Calculated properties

Crystal	Case	Method	Binding energy of occupied level 7 (counted from the highest, with levels of like energy grouped) [eV]	Binding energy of occupied level 8 (counted from the highest, with levels of like energy grouped) [eV]	Binding energy of occupied level 9 (counted from the highest, with levels of like energy grouped) [eV]
gaseous SiH3(OEt)	name: ethoxysilane	G0W0@ωB97X-D3(BJ)//ωB97X-D3(BJ)	16.0	16.6	18.5